Computed values

Compound & Space group & Case & Theory & Density of states within about 0.4 eV of the Fermi level [states/eV per atom] & Energy relative to the unstrained cell [meV/atom] & Shear stress [GPa] \\
\hline
orthorhombic Mo6Ta5Nb & Immm & applied [001]–[010] shear of +3.6% & PBEsol & 0.705 & 4.728 & 2.567 \\